First-principles data

Crystal, Case, Functional, Remark, Result
anatase TiO₂, Br_{O} center, DD-RSH-CAM, an unsure finite-size correction; this method missed its lab check, transition level ε(+5/+7) measured from the VBM 1.54 eV; transition level ε(+5/+7) measured down from the CBM 3.12 eV
Nd-doped polar orthorhombic Hf₀.₅Zr₀.₅O₂ (Pca2₁) with Nd on 12.5% of cation sites and charge-compensating vacancies on 3.12% of O sites, "unstressed, one Hf₁₄Zr₁₄Nd₄O₆₂ SQS, uniform polarization inversion, SA-type oxygen displacement across the cation planes, Pbcm structure on the path", r2SCAN, not checked against measurements, "polarization switching barrier 167.6 meV per formula unit; energy of the switched state referenced to the as-built state, dopants staying on the same sites 29.1 meV per formula unit; half the switched polarization along c 69.3 μC/cm²"